Relaxed structures from a DFT study of N on O's site next to a vacancy of Al in Al2O3 (R-3c)

They can include metastable forms, forms that only their symmetry keeps from distorting, and reference structures, such as a clean host or a free molecule. Many lattices were held, and may come from another functional. Learned potentials proposed many of the starting structures, and made any amorphous part.

A supercell with the defect (31 Al, 1 N and 47 O atoms, charge -1, net moment 1 μB), relaxed in r2SCAN:
79
Lattice="4.7596 8.2438 0 9.5191 0 0 4.7596 -2.7479 -8.6642" pbc="T T T"
Al 14.216 0.048 -8.477
Al 9.509 -0.029 -8.415
Al 11.833 4.043 -8.438
Al 16.646 4.11 -8.404
O 5.55 -1.32 -7.78
O 7.891 -0.09 -7.704
O 10.423 -1.413 -7.576
O 12.595 -0.114 -7.592
O 10.245 1.469 -7.59
O 14.996 1.497 -7.598
O 8.033 2.718 -7.575
O 12.81 2.728 -7.585
O 10.184 3.968 -7.633
O 14.977 4.043 -7.573
O 17.397 5.611 -7.597
O 12.369 5.4 -7.196
Al 9.609 5.591 -6.846
Al 7.143 1.184 -6.719
Al 11.891 1.367 -6.731
Al 14.264 5.527 -6.597
Al 11.931 -1.393 -6.266
Al 9.499 2.748 -6.274
Al 14.345 2.719 -6.251
N 11.455 5.331 -6.079
O 4.136 -1.516 -5.426
O 11.209 0.095 -5.407
O 6.387 0.227 -5.364
O 8.63 1.367 -5.421
O 13.363 1.367 -5.414
O 11.184 2.628 -5.434
O 6.454 2.671 -5.416
O 8.891 4.283 -5.402
O 15.85 5.481 -5.396
O 8.966 -1.547 -5.326
O 13.684 4.165 -5.35
Al 4.825 0.006 -4.604
Al 9.505 -0.032 -4.599
Al 7.168 4.101 -4.587
Al 12.019 4.089 -4.613
Al 11.912 1.348 -4.101
Al 7.128 1.362 -4.122
Al 9.407 5.514 -4.02
Al 14.332 5.528 -4.049
O 10.265 1.263 -3.259
O 12.627 2.849 -3.259
O 7.881 2.882 -3.276
O 10.462 4.178 -3.342
O 12.63 5.382 -3.271
O 10.259 6.952 -3.274
O 3.319 -0.019 -3.246
O 8.073 0.005 -3.246
O 5.481 1.273 -3.2
O 5.7 4.125 -3.221
O 7.84 5.404 -3.202
O 15.036 6.998 -3.172
Al 9.529 2.755 -2.454
Al 4.749 2.753 -2.395
Al 7.135 6.904 -2.363
Al 11.907 6.881 -2.425
Al 11.897 4.148 -1.957
Al 4.745 0.024 -1.917
Al 9.518 0.018 -1.921
Al 7.115 4.115 -1.924
O 8.732 1.517 -1.159
O 10.941 2.803 -1.164
O 6.396 -0.124 -1.091
O 6.199 2.737 -1.074
O 4.031 4.018 -1.136
O 8.773 4.043 -1.106
O 6.393 5.596 -1.072
O 11.154 5.616 -1.096
O 13.339 6.87 -1.088
O 1.667 -0.098 -1.03
O 3.986 1.447 -1.036
O 8.58 6.898 -1.032
Al 7.125 1.354 -0.25
Al 4.711 5.47 -0.241
Al 9.518 5.514 -0.215
Al 2.282 1.489 -0.148

A supercell with the defect (31 Al, 1 N and 47 O atoms, charge -1, net moment 1 μB), relaxed in HSE06:
79
Lattice="4.7596 8.2438 0 9.5191 0 0 4.7596 -2.7479 -8.6642" pbc="T T T"
Al 14.213 0.048 -8.476
Al 9.509 -0.03 -8.414
Al 11.83 4.04 -8.437
Al 16.646 4.109 -8.402
O 5.551 -1.32 -7.783
O 7.89 -0.092 -7.707
O 10.422 -1.415 -7.575
O 12.595 -0.115 -7.591
O 10.244 1.468 -7.59
O 14.995 1.497 -7.598
O 8.032 2.717 -7.576
O 12.81 2.728 -7.586
O 10.181 3.965 -7.636
O 14.977 4.042 -7.572
O 17.398 5.611 -7.597
O 12.358 5.392 -7.176
Al 9.612 5.59 -6.848
Al 7.143 1.182 -6.721
Al 11.891 1.367 -6.731
Al 14.27 5.525 -6.591
Al 11.933 -1.394 -6.265
Al 9.498 2.748 -6.274
Al 14.347 2.718 -6.249
N 11.46 5.323 -6.089
O 4.139 -1.517 -5.425
O 11.211 0.095 -5.407
O 6.386 0.233 -5.362
O 8.631 1.366 -5.422
O 13.363 1.367 -5.414
O 11.183 2.627 -5.434
O 6.455 2.673 -5.415
O 8.892 4.283 -5.402
O 15.854 5.48 -5.396
O 8.973 -1.55 -5.322
O 13.686 4.164 -5.348
Al 4.825 0.008 -4.605
Al 9.506 -0.032 -4.6
Al 7.17 4.102 -4.588
Al 12.019 4.089 -4.615
Al 11.912 1.348 -4.101
Al 7.127 1.364 -4.122
Al 9.406 5.515 -4.018
Al 14.332 5.53 -4.044
O 10.265 1.263 -3.259
O 12.626 2.85 -3.26
O 7.881 2.883 -3.276
O 10.461 4.179 -3.343
O 12.628 5.382 -3.271
O 10.258 6.954 -3.273
O 3.32 -0.019 -3.246
O 8.073 0.005 -3.246
O 5.479 1.274 -3.199
O 5.7 4.126 -3.22
O 7.84 5.404 -3.202
O 15.037 6.999 -3.17
Al 9.529 2.755 -2.456
Al 4.747 2.754 -2.397
Al 7.136 6.905 -2.364
Al 11.906 6.883 -2.425
Al 11.896 4.151 -1.958
Al 4.744 0.025 -1.916
Al 9.518 0.018 -1.92
Al 7.114 4.115 -1.923
O 8.732 1.517 -1.159
O 10.939 2.806 -1.167
O 6.395 -0.124 -1.091
O 6.198 2.737 -1.073
O 4.03 4.018 -1.138
O 8.772 4.043 -1.105
O 6.393 5.596 -1.073
O 11.153 5.617 -1.095
O 13.338 6.87 -1.089
O 1.669 -0.097 -1.029
O 3.985 1.448 -1.037
O 8.579 6.898 -1.031
Al 7.124 1.353 -0.251
Al 2.279 1.495 -0.156
Al 4.709 5.469 -0.243
Al 9.517 5.514 -0.216

A supercell with the defect (31 Al, 1 N and 47 O atoms, charge -1, net moment 1 μB), relaxed in PBEsol:
79
Lattice="4.7596 8.2438 0 9.5191 0 0 4.7596 -2.7479 -8.6642" pbc="T T T"
Al 14.217 0.047 -8.476
Al 9.512 -0.029 -8.414
Al 11.831 4.044 -8.438
Al 16.647 4.109 -8.399
O 5.554 -1.32 -7.774
O 7.894 -0.1 -7.697
O 10.425 -1.414 -7.576
O 12.595 -0.114 -7.592
O 10.245 1.471 -7.592
O 14.997 1.498 -7.599
O 8.031 2.713 -7.575
O 12.812 2.732 -7.584
O 10.18 3.965 -7.635
O 14.974 4.045 -7.573
O 17.399 5.611 -7.593
O 12.355 5.405 -7.178
Al 9.614 5.587 -6.839
Al 7.143 1.184 -6.72
Al 11.891 1.368 -6.733
Al 14.263 5.528 -6.599
Al 11.933 -1.393 -6.263
Al 9.498 2.747 -6.273
Al 14.344 2.719 -6.251
N 11.452 5.331 -6.08
O 4.134 -1.515 -5.423
O 11.208 0.096 -5.407
O 6.392 0.215 -5.366
O 8.63 1.367 -5.418
O 13.361 1.368 -5.416
O 11.181 2.627 -5.433
O 6.458 2.666 -5.422
O 8.892 4.286 -5.405
O 15.845 5.483 -5.395
O 8.95 -1.548 -5.328
O 13.686 4.165 -5.347
Al 4.824 0.008 -4.606
Al 9.504 -0.034 -4.6
Al 7.169 4.102 -4.59
Al 12.012 4.099 -4.621
Al 7.13 1.36 -4.121
Al 11.911 1.351 -4.099
Al 9.412 5.517 -4.022
Al 14.33 5.526 -4.048
O 10.264 1.262 -3.258
O 7.88 2.882 -3.278
O 12.624 2.851 -3.259
O 10.463 4.178 -3.343
O 12.629 5.382 -3.268
O 10.257 6.956 -3.269
O 3.321 -0.019 -3.25
O 8.074 0.006 -3.243
O 5.481 1.271 -3.203
O 5.7 4.122 -3.224
O 7.838 5.401 -3.206
O 15.033 7.001 -3.176
Al 9.529 2.757 -2.458
Al 4.747 2.75 -2.4
Al 7.136 6.903 -2.369
Al 11.909 6.881 -2.424
Al 11.898 4.147 -1.956
Al 4.747 0.021 -1.917
Al 9.519 0.02 -1.916
Al 7.114 4.113 -1.924
O 8.732 1.521 -1.159
O 10.94 2.802 -1.162
O 6.398 -0.127 -1.089
O 6.198 2.735 -1.075
O 4.032 4.013 -1.135
O 8.775 4.045 -1.109
O 6.392 5.596 -1.076
O 11.157 5.617 -1.095
O 13.34 6.87 -1.087
O 1.67 -0.098 -1.03
O 3.986 1.445 -1.037
O 8.578 6.899 -1.031
Al 7.126 1.353 -0.25
Al 2.284 1.486 -0.15
Al 4.71 5.467 -0.245
Al 9.52 5.515 -0.22

A supercell with the defect (31 Al, 1 N and 47 O atoms, charge -1, net moment 1 μB), relaxed in RPBE:
79
Lattice="4.7596 8.2438 0 9.5191 0 0 4.7596 -2.7479 -8.6642" pbc="T T T"
Al 14.218 0.049 -8.476
Al 9.511 -0.03 -8.414
Al 11.831 4.046 -8.437
Al 16.646 4.109 -8.399
O 5.554 -1.313 -7.766
O 7.898 -0.104 -7.688
O 10.421 -1.415 -7.577
O 12.596 -0.11 -7.593
O 10.247 1.468 -7.591
O 15.001 1.496 -7.599
O 8.026 2.712 -7.574
O 12.809 2.732 -7.584
O 10.182 3.972 -7.632
O 14.975 4.051 -7.574
O 17.4 5.607 -7.594
O 12.362 5.414 -7.189
Al 9.613 5.592 -6.839
Al 7.143 1.181 -6.72
Al 11.891 1.368 -6.733
Al 14.258 5.531 -6.602
Al 11.932 -1.393 -6.264
Al 9.498 2.748 -6.273
Al 14.344 2.719 -6.253
N 11.451 5.346 -6.068
O 4.132 -1.512 -5.425
O 11.206 0.092 -5.408
O 6.399 0.198 -5.37
O 8.635 1.367 -5.419
O 13.366 1.366 -5.418
O 11.18 2.633 -5.434
O 6.456 2.666 -5.422
O 8.889 4.283 -5.405
O 15.846 5.484 -5.395
O 8.938 -1.543 -5.332
O 13.683 4.161 -5.349
Al 4.828 0.006 -4.61
Al 9.504 -0.034 -4.602
Al 7.168 4.101 -4.59
Al 12.011 4.1 -4.619
Al 11.913 1.35 -4.099
Al 7.13 1.357 -4.123
Al 14.329 5.529 -4.052
Al 9.412 5.516 -4.024
O 3.319 -0.02 -3.25
O 10.268 1.265 -3.258
O 12.627 2.846 -3.259
O 7.882 2.878 -3.278
O 10.461 4.177 -3.345
O 12.629 5.385 -3.271
O 10.262 6.95 -3.275
O 8.071 0.005 -3.244
O 5.484 1.273 -3.205
O 5.696 4.123 -3.224
O 7.84 5.405 -3.206
O 15.036 6.997 -3.177
Al 9.531 2.757 -2.458
Al 4.747 2.75 -2.4
Al 7.136 6.903 -2.368
Al 11.909 6.881 -2.426
Al 11.898 4.146 -1.956
Al 4.747 0.021 -1.918
Al 9.52 0.02 -1.916
Al 7.115 4.113 -1.925
O 8.731 1.517 -1.158
O 10.946 2.801 -1.161
O 6.396 -0.123 -1.091
O 6.203 2.735 -1.075
O 4.03 4.016 -1.134
O 8.774 4.048 -1.11
O 6.391 5.593 -1.075
O 11.154 5.613 -1.096
O 13.344 6.87 -1.087
O 1.668 -0.093 -1.029
O 3.983 1.44 -1.035
O 8.583 6.901 -1.031
Al 7.126 1.352 -0.25
Al 4.71 5.468 -0.244
Al 9.52 5.516 -0.22
Al 2.286 1.484 -0.142
